Simulation summary

## strontium calcium telluride Sr2CaTe3 in P-3m1, trigonal
HSE06 + SOC results
intrinsic Seebeck coefficient at 900 K: -326 uV/K

## potassium uranium oxide K4UO5 in P-1, triclinic
r²SCAN + SOC results
remark: The holes are so heavy that they may hop rather than move in bands, which the calculation assumes
intrinsic Seebeck coefficient at 900 K: 1137 uV/K

## rhombohedral germanium telluride
HSE06 + SOC results
intrinsic a-axis thermopower at 300 K: 244 uV/K
intrinsic a-axis thermopower at 600 K: 137 uV/K
intrinsic a-axis thermopower at 900 K: 68 uV/K
Sc (undoped, 300 K): -500 uV/K
Sc (undoped, 600 K): -256 uV/K
Sc (undoped, 900 K): -183 uV/K

## strontium zinc hafnium sulfide Sr2ZnHfS5 in Cmc2_1, orthorhombic
r²SCAN + SOC results
intrinsic a-axis thermopower at 600 K: -826 uV/K
intrinsic b-axis thermopower at 600 K: 840 uV/K

## Bi3InSe6 in R3m
HSE06 + SOC results
intrinsic Seebeck coefficient at 300 K: -174 uV/K

## ordered HgTe0.8S0.2 in R3m, rhombohedral
r²SCAN + SOC results
remark: The undoped crystal's own electrons and holes change the coefficient by 10 μV/K or more up to 10¹⁹ per cm³ at 300 K, up to 10²⁰ at 600 K and up to 10²⁰ at 900 K, and the second set's often at heavier doping and lower temperature too. Those values, of which some even have their sign reversed, hang on the gap, and on giving electrons and holes the same relaxation time. r2SCAN usually makes a gap too narrow
intrinsic a-axis thermopower at 600 K: 3 uV/K
Sc (undoped, 300 K): -54 uV/K
Sc (undoped, 600 K): -55 uV/K
Sc (undoped, 900 K): -31 uV/K

## BTe in R-3m, rhombohedral
HSE06 + SOC results
intrinsic a-axis thermopower at 900 K: -158 uV/K

## CuTe2Br in P21/c
HSE06 + SOC results
zero-doping Seebeck coefficient at 900 K in the third most conductive principal direction: -8 uV/K